First-principles data

Co2 Nb1 Rh1 (space group #123), neutral missing rhodium atom, 32-atom simulation cell, with respect to the elemental phases
functional: SOGGA
remark: doubtful: it includes the strain energy of another functional's geometry
formation enthalpy: 3.17 eV

WC-type ZrSe, neutral oxygen in an interstitial position, Se-rich environment, 54 atoms per supercell
functional: GGA-PBEsol
formation enthalpy: -3.70 eV

Al1 O6 Sr2 Zr1 (space group #225), neutral strontium on the zirconium site, 40-atom simulation cell, with respect to the elemental phases
functional: optB88-vdW
remark: doubtful: it includes the strain energy of another functional's geometry
formation enthalpy: 9.59 eV

Al4 Fe1 Ge2 Y2 (space group #139), neutral missing yttrium atom, 36-atom simulation cell, with respect to the elemental phases
functional: r2SCAN+SOC
remark: doubtful: it includes the strain energy of another functional's geometry
formation enthalpy: 3.71 eV

Sc3PdAg2 (space group P4/mmm), neutral Sc vacancy (14-fold site), 24-atom cell, from the pure elements
functional: PET-MAD-S 1.6 (machine-learned potential)
formation enthalpy: 1.93 eV

Tl5Br3I2 (space group C2/m), neutral Tl vacancy (next to 4 Br, 2 I and 1 Tl), 30-atom cell, from the pure elements
functional: LDA
remark: doubtful: it includes the strain energy of another functional's geometry
formation enthalpy: 1.78 eV

Co1 Ga2 Ru1 (space group #225), neutral ruthenium on the gallium site, 32-atom simulation cell, with respect to the elemental phases
functional: r2SCAN+rVV10
remark: doubtful
formation enthalpy: 1.19 eV

GaAl2N2P (space group P1), neutral P vacancy (next to 3 Al and 1 Ga), 24-atom cell, from the pure elements
functional: GGA-PBEsol
formation enthalpy: 1.82 eV

Cu1 Mg2 (space group #70), neutral missing magnesium atom (site 1 of 2), Cu-rich environment, 36 atoms per supercell
functional: BLYP
remark: doubtful: it includes the strain energy of another functional's geometry
formation enthalpy: 0.78 eV

Ga1 La1 Rh1 (space group #129), neutral missing lanthanum atom, 24-atom simulation cell, with respect to the elemental phases
functional: HSE
remark: doubtful: it includes the strain energy of another functional's geometry
formation enthalpy: 3.14 eV

Al2 As2 Ga1 Sb1 (space group #44), neutral missing aluminum atom, 30-atom simulation cell, with respect to the elemental phases
functional: r2SCAN+D3(BJ)-ATM
formation enthalpy: 3.89 eV

Zn6S3Se2Te (space group P3m1), neutral Se vacancy (site 2 of 2), 36-atom cell, from the pure elements
functional: SevenNet-0+D3(BJ) (machine-learned potential)
formation enthalpy: 3.91 eV

nordenskiöldine (CaB2SnO6), neutral hydrogen in an interstitial position, 40-atom simulation cell, with respect to the elemental phases
functional: r2SCAN+D3(BJ)
remark: doubtful: it includes the strain energy of another functional's geometry
formation enthalpy: 2.09 eV

NaBa3Nb2O9 (space group P-3m1), neutral O vacancy (next to 2 Nb), 30-atom cell, from the pure elements
functional: GGA-PBEsol
formation enthalpy: -0.24 eV

Al2PAs (space group Pca21), neutral Al vacancy (next to 3 As and 1 P), 32-atom cell, from the pure elements
functional: HSE
formation enthalpy: 3.78 eV

Ge2 Si1 Sn1 (space group #26), neutral germanium on the silicon site (site 2 of 2), 32-atom simulation cell, with respect to the elemental phases
functional: MACE-MPA-0 (machine-learned potential)
formation enthalpy: -0.16 eV